First-principles data

crystal & case & method & remark & energy of the transition state relative to the neutral site alone and H2 in the gas [eV] \\
\hline
an O vacancy near the interface of orthorhombic HfO2(100) on amorphous SiO2 & 1.8 Å into the orthorhombic HfO2 from interface 1, total charge 0, reaction: the O vacancy + H2 → 2 H on its cations & DFT (r2SCAN) & one path at one site in one model; an end point may not be fully relaxed; more than one step, with one saddle converged; not checked against measurements & 0.43 \\